Computed values

Rb3KZn2Ge2 [Pm, monoclinic], neutral H interstitial defect, supercell of 32 atoms
functional: GGA-PBEsol
remark: doubtful
net μ_spin per cell: 0.249 Bohr magnetons
highest spin magnetic moment among all atomic sites: 0.009 Bohr magnetons